HSE06 run on beta-Si3N4 (P63/m), Ge on Si's site next to a vacancy of N, charge -2, spin 1/2, on the N site with 3 Si at a mean 1.74 Å, about Cs symmetry, nucleus: N with 3 Si at 1.73 to 1.74 Å, 3.52 Å from the atom with the most spin, mean of 2 alike finished: nitrogen-14 hyperfine interaction tensor eigenvalue closest to zero = 1.10 MHz, nitrogen-14 hyperfine interaction tensor eigenvalue with the middle absolute value = 1.14 MHz, ¹⁴N hyperfine A-tensor eigenvalue with the largest absolute value = 2.31 MHz, core contribution to A_iso(¹⁴N) = -0.29 MHz